Crystal, Case, Theory, Remark, K_VRH [GPa], "Hill shear modulus, GH [GPa]"
Pca2₁ HfO₂ with Sc on 12.5% and Mo on 6.25% of the cation sites, "fully relaxed, single Hf₂₆Sc₄Mo₂O₆₄ SQS", r2SCAN meta-GGA, not checked against measurements, 183, 102
ZrO₂ in the polar orthorhombic (Pca2₁) phase with anion-site C (1.56%) and compensating vacancies on 1.56% of the O sites, "Zr₃₂CO₆₂ supercell, cell shape and volume relaxed to zero stress", r2SCAN meta-GGA, not checked against measurements, 209, 98
"(Y, P) co-doped monoclinic Hf₀.₅Zr₀.₅O₂ (P21/c) with 3.12% Y and 3.12% P on the cation sites", "fully relaxed, single Hf₁₅Zr₁₅YPO₆₄ SQS", r2SCAN+rVV10, not checked against measurements, 180, 89
"gadolinium-doped Hf₀.₇₅Zr₀.₂₅O₂ in the polar Pca2_1 phase, Gd on 12.5% of cation sites with compensating V_O on 3.12% of O sites", "fully relaxed, single Hf₂₁Zr₇Gd₄O₆₂ SQS", r2SCAN+rVV10, not checked against measurements, 209, 92
"Al-doped ferroelectric ZrO₂ (Pca21, 6.25% cation substitution, 1.56% of O sites vacant for charge compensation) with dopants filling adjacent (001) cation planes one after another", "Zr₃₀Al₂O₆₃ supercell, cell shape and volume relaxed to zero stress", r2SCAN meta-GGA, not checked against measurements, 180, 89
polar orthorhombic (Pca21) ZrO2 with Ho on 12.5% of the cation sites and compensating vacancies on 3.12% of the O sites, "stress-free, one quasi-random Zr28Ho4O62 cell", DFT-LDA, not checked against measurements; a more distorted form of the stress-free polar phase is lower, 219, 89
polar orthorhombic (Pca21) HfO2 with Sr on 3.12% of the cation sites and W on 3.12% of the cation sites, "stress-free, one quasi-random Hf30SrWO64 cell", DFT (PBEsol), not checked against measurements, 204, 106
polar orthorhombic (Pca21) Hf0.5Zr0.5O2 with Mg on 6.25% of the cation sites and Nb on 12.5% of the cation sites, "stress-free, one quasi-random Hf13Zr13Nb4Mg2O64 cell", r2SCAN+rVV10, not checked against measurements, 200, 106
tetragonal Hf₀.₅Zr₀.₅O₂ (P42/nmc) whose cation sites are 6.25% Gd and 3.12% Si and whose O sites are 1.56% vacant for charge compensation, "fully relaxed, single Zr₁₅Hf₁₄Gd₂SiO₆₃ SQS", r2SCAN+rVV10, not checked against measurements, 198, 64
Pca21-phase Hf₀.₅Zr₀.₅O₂ doped with 3.12% Ga and 3.12% Sc (cation-site basis) and containing 1.56% compensating O vacancies (O-site basis), "fully relaxed, single Hf₁₅Zr₁₅GaScO₆₃ SQS", DFT (PBEsol), not checked against measurements, 207, 97
"gallium-doped Hf₀.₂₅Zr₀.₇₅O₂ in the polar Pca2_1 phase, Ga on 12.5% of cation sites with compensating V_O on 3.12% of O sites", "fully relaxed, single Zr₂₁Hf₇Ga₄O₆₂ SQS", r2SCAN meta-GGA, "not checked against measurements; the polar phase is strongly distorted; uncertain, as one strain is very soft", 180, 78
polar orthorhombic (Pca21) ZrO2 with Ba on 6.25% of the cation sites and Ta on 12.5% of the cation sites, "stress-free, one quasi-random Zr26Ta4Ba2O64 cell", DFT (PBEsol), not checked against measurements, 174, 89
Pca2₁ ZrO₂ with Al on 3.12% and V on 3.12% of the cation sites, "fully relaxed, single Zr₃₀AlVO₆₄ SQS", DFT (PBEsol), not checked against measurements, 188, 90
"(Sr, Mo) co-doped monoclinic HfO₂ (P21/c) with 6.25% Sr and 6.25% Mo on the cation sites", "fully relaxed, single Hf₂₈Sr₂Mo₂O₆₄ SQS", r2SCAN+rVV10, not checked against measurements, 155, 88